Computed values

Q: What does MACE-MPA-0 (machine-learned potential) give for W2SO5 [P4mm] (+1% (110) biaxial strain) (remark: doubtful: it relaxed to a cell whose proportions differ from the given one's by over 8%; without LO-TO splitting)?
A: The highest Γ-point phonon frequency is 1000 cm^-1.

Task: estimate the r²SCAN result for AlGa3InAs2Sb3 [Cm] (remark: without LO-TO splitting).
Answer: highest Γ-point phonon frequency 327 cm^-1